Task: estimate the DFT-r2SCAN result for Co$_{8}$RhIr (space group P3m1) (remark: doubtful: it includes the strain energy of another functional's geometry).
Answer: formation energy 0.04 eV/atom

Task: estimate the BLYP result for SrTiSb$_{2}$ (space group R$\bar{3}$m) (remark: doubtful: it includes the strain energy of another functional's geometry).
Answer: formation energy -0.70 eV/atom